Task: estimate the transition-state theory on HSE06-D3(BJ)//r2SCAN+rVV10 result for the reaction Ru(acac)2(CO)2 → Ru(acac)2(CO)* + CO (Ru(acac)2(CO)2 = bis(acetylacetonato)dicarbonylruthenium) at a full inhibitor layer of bis(dimethylamino)dimethylsilane (bound by SiMe2(NMe2)2 + H* → SiC4H12N* + C2H7N; 2.1 per nm²), less one molecule per cell, on a-SiO$_2$ with a surface OH coverage of 4.1 per nm² (supercell area 1.45 nm², p$_{gas}$ = 10 Pa) (remark: not checked against measurements; an unconfirmed saddle; one patch of a glass that a learned potential made; the reference layer relaxed to a lower form; the slab has a lower form; with estimated vibrations).
Answer: log10 of the net rate per site in s⁻¹, ignoring competing reactions (150 °C) -17.6, log10 of the net rate per site in s⁻¹, ignoring competing reactions (250 °C) -15.0 and log10 of the net rate per site in s⁻¹, ignoring competing reactions (350 °C) -13.2

Q: What does transition-state theory on ωB97M-V//r2SCAN+rVV10 give for the reaction MoO2Cl2 → MoO2Cl* + Cl* at a full inhibitor layer of acetylacetone (enol) (bound by Hacac + OH* → C5H7O2* + H2O; 3.3 per nm²), less one molecule per cell, on a-HfO$_2$ with a surface OH coverage of 6.7 per nm² (supercell area 1.19 nm², p$_{gas}$ = 10 Pa) (remark: not checked against measurements; from a constrained structure, not a true saddle; one patch of a glass that a learned potential made; the product can fall back, so it assumes a further step that takes 1 s; the top may be a constrained point on the way into the layer; with estimated vibrations)?
A: The log10 of the net rate per site in s⁻¹, ignoring competing reactions (250 °C) is -2.2, the log10 of the net rate per site in s⁻¹, ignoring competing reactions (400 °C) is -3.6 and the log10 of the net rate per site in s⁻¹, ignoring competing reactions (550 °C) is -5.4.

Q: What does transition-state theory on optB88-vdW//r2SCAN+rVV10 give for the reaction Mo(NMe2)4 → Mo(NMe2)3* + NMe2* (Mo(NMe2)4 = tetrakis(dimethylamido)molybdenum) at a full inhibitor layer of acetylacetone (enol) (bound by Hacac → C5H7O2* + ½ H2; 2.7 per nm²), less one molecule per cell, on bare W(110) surface (supercell area 1.48 nm², p$_{gas}$ = 10 Pa) (remark: not checked against measurements; from a constrained structure, not a true saddle; its electronic state is in doubt; the product can fall back, so it assumes a further step that takes 1 s; the top may be a constrained point on the way into the layer; with estimated vibrations)?
A: The log10 of the net rate per site in s⁻¹, ignoring competing reactions (150 °C) is -18.6, the log10 of the net rate per site in s⁻¹, ignoring competing reactions (250 °C) is -18.4 and the log10 of the net rate per site in s⁻¹, ignoring competing reactions (350 °C) is -18.3.

Q: What does transition-state theory on rev-vdW-DF2//r2SCAN+rVV10 give for the reaction N-H* + Hf(NEtMe)4 → N-Hf(NEtMe)3* + HNEtMe (Hf(NEtMe)4 = tetrakis(ethylmethylamido)hafnium) at a full inhibitor layer of acetylacetone (enol) (bound by Hacac + NH2* → C5H7O2* + NH3; 3.4 per nm²) on a-Si$_3$N$_4$ slab terminated by NH$_2$ (4.3 nm⁻²) and NH (4.3 nm⁻²) (supercell area 1.16 nm², p$_{gas}$ = 10 Pa) (remark: not checked against measurements; from a constrained structure, not a true saddle; its edge-sharing tetrahedra may be unusually reactive; one patch of a glass that a learned potential made; the final products' energy is unknown; the slab has a lower form; with estimated vibrations)?
A: The log10 of the net rate per site in s⁻¹, ignoring competing reactions (150 °C) is -89.8, the log10 of the net rate per site in s⁻¹, ignoring competing reactions (250 °C) is -73.6 and the log10 of the net rate per site in s⁻¹, ignoring competing reactions (350 °C) is -62.6.

Q: What does transition-state theory on r2SCAN+rVV10 give for the reaction RuCp2 → C10H9Ru* + H* (by C-H scission, with the H going to the surface's N; RuCp2 = bis(cyclopentadienyl)ruthenium) on bare TiN(100) (1.16 nm² cell, gas at 10 Pa) (remark: this method missed its lab check on sticking probabilities; the product can fall back, so it assumes a further step that takes 1 s; with estimated vibrations)?
A: The log10 of the net rate per site in s⁻¹, ignoring competing reactions (150 °C) is -10.5, the log10 of the net rate per site in s⁻¹, ignoring competing reactions (250 °C) is -10.8, the log10 of the net rate per site in s⁻¹, ignoring competing reactions (350 °C) is -11.0 and the log10 of the net rate per site in s⁻¹, ignoring competing reactions (450 °C) is -11.1.

Q: What does transition-state theory on ωB97M-V//r2SCAN+rVV10 give for the reaction MoOCl4 → MoOCl3* + Cl* on amorphous MoO$_3$ with an OH density of 4.1 nm⁻², as a model of native Mo oxide (supercell area 1.46 nm², p$_{gas}$ = 10 Pa) (remark: r2SCAN+rVV10 missed its lab check on sticking probabilities; from a constrained structure, not a true saddle; one patch of a glass that a learned potential made; the product can fall back, so it assumes a further step that takes 1 s; with estimated vibrations)?
A: The log10 of the net rate per site in s⁻¹, ignoring competing reactions (150 °C) is -4.6, the log10 of the net rate per site in s⁻¹, ignoring competing reactions (250 °C) is -6.4, the log10 of the net rate per site in s⁻¹, ignoring competing reactions (350 °C) is -7.5 and the log10 of the net rate per site in s⁻¹, ignoring competing reactions (450 °C) is -8.4.

Q: What does transition-state theory on optB88-vdW//r2SCAN+rVV10 give for the reaction ZnEt2 → ZnC2H5* + C2H5* (ZnEt2 = diethylzinc) on bare Mo(110) (1.12 nm² cell, gas at 10 Pa) (remark: r2SCAN+rVV10 missed its lab check on sticking probabilities; from a constrained structure, not a true saddle; with estimated vibrations)?
A: The log10 of the net rate per site in s⁻¹, ignoring competing reactions (150 °C) is -9.5, the log10 of the net rate per site in s⁻¹, ignoring competing reactions (250 °C) is -5.3, the log10 of the net rate per site in s⁻¹, ignoring competing reactions (350 °C) is -2.6 and the log10 of the net rate per site in s⁻¹, ignoring competing reactions (450 °C) is -1.8.

Q: What does transition-state theory on optB88-vdW//r2SCAN+rVV10 give for the reaction O-H* + HfCp2Cl2 → O-Hf(C5H5)Cl2* + CpH (HfCp2Cl2 = dichlorobis(cyclopentadienyl)hafnium) on Cu2O(100) with 5.6 bridging OH per nm² (a model of copper's native oxide) (1.43 nm² cell, gas at 10 Pa) (remark: r2SCAN+rVV10 missed its lab check on sticking probabilities; with estimated vibrations)?
A: The log10 of the net rate per site in s⁻¹, ignoring competing reactions (150 °C) is -2.8, the log10 of the net rate per site in s⁻¹, ignoring competing reactions (250 °C) is -2.6, the log10 of the net rate per site in s⁻¹, ignoring competing reactions (350 °C) is -2.5 and the log10 of the net rate per site in s⁻¹, ignoring competing reactions (450 °C) is -2.4.

Q: What does transition-state theory on rev-vdW-DF2//r2SCAN+rVV10 give for the reaction O-[C4H12NSi]* + Zr(NMe2)4 → O-Zr(NMe2)3* + [C4H12NSi]NMe2* (Zr(NMe2)4 = tetrakis(dimethylamido)zirconium) at a full inhibitor layer of bis(dimethylamino)dimethylsilane (bound by SiMe2(NMe2)2 + H* → SiC4H12N* + C2H7N; 2.3 per nm²) on hydroxylated ($\bar{1}$11) surface of monoclinic ZrO$_2$, with 4.5 bridging OH groups per nm² (supercell area 1.33 nm², p$_{gas}$ = 10 Pa) (remark: not checked against measurements; from a constrained structure, not a true saddle; the final products' energy is unknown; the reference layer relaxed to a lower form; with estimated vibrations)?
A: The log10 of the net rate per site in s⁻¹, ignoring competing reactions (150 °C) is -51.8, the log10 of the net rate per site in s⁻¹, ignoring competing reactions (250 °C) is -43.5 and the log10 of the net rate per site in s⁻¹, ignoring competing reactions (350 °C) is -37.8.

Task: estimate the transition-state theory on r2SCAN+rVV10 result for the reaction O-H* + MoOCl4 → O-MoOCl3* + HCl at a full inhibitor layer of acetic acid (bound by AcOH + OH* → C2H3O2* + H2O; 5.4 per nm²), less one molecule per cell, on amorphous Al2O3 with 7.2 OH per nm² (1.11 nm² cell, gas at 10 Pa) (remark: not checked against measurements; a surface atom is drawn up, over an unknown barrier; an unconfirmed saddle; one patch of a glass that a learned potential made; the reference layer relaxed to a lower form; the slab has a lower form; with estimated vibrations).
Answer: log10 of the net rate per site in s⁻¹, ignoring competing reactions (250 °C) -6.5, log10 of the net rate per site in s⁻¹, ignoring competing reactions (400 °C) -5.0 and log10 of the net rate per site in s⁻¹, ignoring competing reactions (550 °C) -4.0

Task: estimate the transition-state theory on r2SCAN+rVV10 result for the reaction Ru(EtCp)2 → C14H17Ru* + H* (by C-H scission; Ru(EtCp)2 = bis(ethylcyclopentadienyl)ruthenium) at a full inhibitor layer of benzotriazole (bound by benzotriazole → C6H5N3*; 1.9 per nm²), less one molecule per cell, on bare Ru(0001) surface (supercell area 1.57 nm², p$_{gas}$ = 10 Pa) (remark: not checked against measurements; with estimated vibrations).
Answer: log10 of the net rate per site in s⁻¹, ignoring competing reactions (150 °C) 4.2, log10 of the net rate per site in s⁻¹, ignoring competing reactions (250 °C) 4.1 and log10 of the net rate per site in s⁻¹, ignoring competing reactions (350 °C) 4.1

Task: estimate the transition-state theory on optB88-vdW//r2SCAN+rVV10 result for the reaction Si-H* + SiHCl3 → Si-SiHCl2* + HCl on Si(100)-(2×1):H with one H per dimer atom (supercell area 1.18 nm², p$_{gas}$ = 10 Pa) (remark: r2SCAN+rVV10 missed its lab check on sticking probabilities; with estimated vibrations).
Answer: log10 of the net rate per site in s⁻¹, ignoring competing reactions (150 °C) -16.8, log10 of the net rate per site in s⁻¹, ignoring competing reactions (250 °C) -13.5, log10 of the net rate per site in s⁻¹, ignoring competing reactions (350 °C) -11.2 and log10 of the net rate per site in s⁻¹, ignoring competing reactions (450 °C) -9.6

Task: estimate the transition-state theory on rev-vdW-DF2//r2SCAN+rVV10 result for the reaction [C4H9O3P]H* + Hf(NMe2)4 → [C4H9O3P]Hf(NMe2)3* + HNMe2 (Hf(NMe2)4 = tetrakis(dimethylamido)hafnium) at a full inhibitor layer of butylphosphonic acid (bound by BuPO3H2 → PC4H10O3* + ½ H2; 5.4 per nm²) on bare Cu(111) surface (supercell area 1.48 nm², p$_{gas}$ = 10 Pa) (remark: not checked against measurements; from a constrained structure, not a true saddle; the final products' energy is unknown; with estimated vibrations).
Answer: log10 of the net rate per site in s⁻¹, ignoring competing reactions (150 °C) -35.1, log10 of the net rate per site in s⁻¹, ignoring competing reactions (250 °C) -29.4 and log10 of the net rate per site in s⁻¹, ignoring competing reactions (350 °C) -25.5

Q: What does transition-state theory on r2SCAN+rVV10 give for the reaction MoCl5 → MoCl4* + Cl* at a full inhibitor layer of (dimethylamino)trimethylsilane (bound by SiMe3(NMe2) → SiC5H14N* + ½ H2; 0.9 per nm²) on clean NiSi(010) (Pnma setting, b the shortest axis) (supercell area 1.13 nm², p$_{gas}$ = 10 Pa) (remark: not checked against measurements; an unconfirmed saddle; other bonds change too; the slab has a lower form; with estimated vibrations)?
A: The log10 of the net rate per site in s⁻¹, ignoring competing reactions (250 °C) is 4.1, the log10 of the net rate per site in s⁻¹, ignoring competing reactions (400 °C) is 4.1 and the log10 of the net rate per site in s⁻¹, ignoring competing reactions (550 °C) is 4.0.

Task: estimate the transition-state theory on optB88-vdW//r2SCAN+rVV10 result for the reaction O-H* + Ru(dmpd)2 → O-Ru(dmpd)* + Hdmpd (Ru(dmpd)2 = bis(2,4-dimethylpentadienyl)ruthenium) on a-Ta$_2$O$_5$ with a surface OH coverage of 4.7 per nm² (supercell area 1.27 nm², p$_{gas}$ = 10 Pa) (remark: r2SCAN+rVV10 missed its lab check on sticking probabilities; a higher saddle may lie on the way; an upper limit; one patch of a glass that a learned potential made; the slab has a lower form).
Answer: log10 of the net rate per site in s⁻¹, ignoring competing reactions (150 °C) 3.6, log10 of the net rate per site in s⁻¹, ignoring competing reactions (250 °C) 4.1, log10 of the net rate per site in s⁻¹, ignoring competing reactions (350 °C) 4.1 and log10 of the net rate per site in s⁻¹, ignoring competing reactions (450 °C) 4.0